First-principles data

We ran r2SCAN+rVV10 on the (10-11) surface of BaPtBi (P-6m2) and found that its E_surf is 0.7 J m⁻².

We ran r2SCAN+rVV10 on MnAs2Se4 (R-3m, no. 166) and found that its bulk modulus B_0 is 42 GPa.